{"formula": "(11-20)-oriented PbSnTe₂ surface", "sg": "R-3m", "case": "4.5-Å-thick slab", "xc": "DFT-PBE", "electron affinity (EA) [eV]": 3.6}
{"formula": "InGaNAs", "sg": "P3m1", "case": "(11-20) surface, 3.6 Å film", "xc": "r²SCAN+D3(BJ)", "electron affinity (EA) [eV]": 3.7}
{"formula": "(101)-oriented body-centered tetragonal C surface", "case": "H-passivated thin film, t = 6.5 Å", "xc": "DFT-PBE", "electron affinity (EA) [eV]": 1.0}
{"formula": "Pb3SSeTe", "sg": "I4mm", "case": "(100) surface, 8.7 Å film", "xc": "DFT-PBEsol", "electron affinity (EA) [eV]": 4.0}
{"formula": "Sn2Ge2S3Te", "sg": "Pm", "case": "sheet, 2 layers", "xc": "DFT (LDA)", "remark": "doubtful", "electron affinity (EA) [eV]": 4.7}
{"formula": "HfPt₃Se₄Te₄", "sg": "P3m1", "case": "2D sheet, 1-layer", "xc": "rev-vdW-DF2", "remark": "doubtful", "electron affinity (EA) [eV]": 5.2}
{"formula": "(100)-oriented CdSb₂ surface", "sg": "Pna2₁", "case": "5.7-Å-thick slab", "xc": "PBE+D3(BJ)", "electron affinity (EA) [eV]": 3.4}
{"formula": "Sr₂NF", "case": "slab cut parallel to the (11-20) plane, roughly 8 Å in thickness, a {110} face of the cubic parent, outermost fluorine substituted with bromine", "xc": "DFT-PBE", "electron affinity (EA) [eV]": 2.0}
{"formula": "(11-20)-oriented ordered HgS₀.₅Se₀.₅ surface", "sg": "P3m1", "case": "4.2-Å-thick slab", "xc": "DFT-PBEsol", "electron affinity (EA) [eV]": 4.1}
{"formula": "(11-20)-oriented ordered Sn₀.₅Ge₀.₅Se₀.₅Te₀.₅ surface", "sg": "R3m", "case": "8.5-Å-thick slab", "xc": "HSE06@PBE", "electron affinity (EA) [eV]": 3.8}
{"formula": "(100)-oriented InGa₂As₃ surface", "sg": "Imm2", "case": "6.1-Å-thick slab", "xc": "DFT-PBEsol", "electron affinity (EA) [eV]": 4.7}
{"formula": "(100)-oriented Pb₄SnSe₅ surface", "sg": "I4/mmm", "case": "8.6-Å-thick slab", "xc": "DFT-PBE", "electron affinity (EA) [eV]": 3.7}
{"formula": "WSeS", "sg": "C2/m", "case": "2D sheet, N = 2 layers", "xc": "optB86b-vdW", "electron affinity (EA) [eV]": 3.9}
{"formula": "Bi₃Sb₃Se₃Te₂S₄", "case": "2D sheet", "xc": "DFT-PBE", "electron affinity (EA) [eV]": 4.8}
{"formula": "(010)-oriented SiO₂ surface", "sg": "Pna2₁", "case": "7.0-Å-thick slab", "xc": "DFT-r2SCAN", "electron affinity (EA) [eV]": 4.1, "experiment": "SiO2 (amorphous): electron affinity 0.9 eV (300 K, approximate)"}
{"formula": "(010)-oriented orthorhombic ZnSiN₂ surface", "sg": "Pna2₁", "case": "12.6-Å-thick slab", "xc": "DFT-PBE", "electron affinity (EA) [eV]": 3.6}
{"formula": "(100)-oriented Cd₃SeTe₂ surface", "sg": "I-4m2", "case": "4.5-Å-thick slab", "xc": "DFT-PBEsol", "electron affinity (EA) [eV]": 3.6}
{"formula": "(100)-oriented HgGeSe₂ surface", "sg": "Pmn2₁", "case": "5.9-Å-thick slab", "xc": "DFT-PBE", "electron affinity (EA) [eV]": 4.8}
{"formula": "(010)-oriented ordered Ga₀.₇₅In₀.₂₅N surface", "sg": "Cm", "case": "6.6-Å-thick slab", "xc": "HSE06@PBE", "electron affinity (EA) [eV]": 4.2}
{"formula": "(010)-oriented ordered Ge₀.₅Sn₀.₅O₂ surface", "sg": "Cmmm", "case": "13.3-Å-thick slab", "xc": "DFT-PBE", "electron affinity (EA) [eV]": 6.6}
{"formula": "GaN", "case": "slab cut parallel to the (110) plane, thickness ≈ 8 Å, B substituted for the outermost Ga", "xc": "LAK", "electron affinity (EA) [eV]": 4.8}
{"formula": "ScGe₂SbSe₅", "sg": "P3m1", "case": "2D sheet, 1-layer", "xc": "HSEsol", "remark": "doubtful", "electron affinity (EA) [eV]": 4.2}
{"formula": "(010)-oriented ordered Hg₀.₂₅Zn₀.₇₅S surface", "sg": "Cm", "case": "9.8-Å-thick slab", "xc": "DFT-PBE", "electron affinity (EA) [eV]": 4.2}
{"formula": "(110)-oriented chalcopyrite MgSiAs₂ surface", "case": "4.2-Å-thick slab", "xc": "HSEsol", "electron affinity (EA) [eV]": 4.1}